Computed values

Calculations on the reaction MoCl5 → MoCl5* (in which the surface's Si-N bond parts) on amorphous Si3N4 with 4.3 NH2 and 4.3 NH per nm² (1.16 nm² cell, gas at 10 Pa) with transition-state theory on r2SCAN+rVV10 (remark: this method missed its lab check on sticking probabilities; includes a surface proton's move; its edge-sharing tetrahedra may be unusually reactive; one patch of a glass that a learned potential made; the product can fall back, so it assumes a further step that takes 1 s; the slab has a lower form; with estimated vibrations) yield a common logarithm of the net per-site reaction rate in s⁻¹ at 150 °C, competition from other reactions ignored of -9.4, a common logarithm of the net per-site reaction rate in s⁻¹ at 250 °C, competition from other reactions ignored of -7.6, a common logarithm of the net per-site reaction rate in s⁻¹ at 350 °C, competition from other reactions ignored of -6.4 and a common logarithm of the net per-site reaction rate in s⁻¹ at 450 °C, competition from other reactions ignored of -5.5.

Calculations on the reaction [C2H5O]* + Ru(EtCp)2 → EtCp* + [C2H5O]Ru(EtCp) (Ru(EtCp)2 = bis(ethylcyclopentadienyl)ruthenium) at a full inhibitor layer of ethanol (bound by EtOH → C2H5O* + ½ H2; 5.7 per nm²), less one molecule per cell, on bare ruthenium(0001) (1.57 nm² surface unit cell, gas-phase pressure of 10 Pa) with transition-state theory on rev-vdW-DF2//r2SCAN+rVV10 (remark: not checked against measurements; from a constrained structure, not a true saddle; the separated products may be too high; with estimated vibrations) yield a common logarithm of the net per-site reaction rate in s⁻¹ at 150 °C, competition from other reactions ignored of -29.8, a common logarithm of the net per-site reaction rate in s⁻¹ at 250 °C, competition from other reactions ignored of -24.4 and a common logarithm of the net per-site reaction rate in s⁻¹ at 350 °C, competition from other reactions ignored of -20.7.